* ordered ZnSi0.25Ge0.75O3 [#8]: r2SCANh calculated smallest direct gap 4.330 eV
* Sn2BiKO6 [#146]: HSE06 calculated smallest direct gap 3.863 eV, median energy of the optical transitions 8.925 eV
* CuRb2Br7 [#139]: HSE06 calculated smallest direct gap 1.323 eV
* Cu3PS4 [#215]: r2SCAN (remark: doubtful: the gap is so narrow that the bands may be crossed or inverted) calculated smallest direct gap 0.563 eV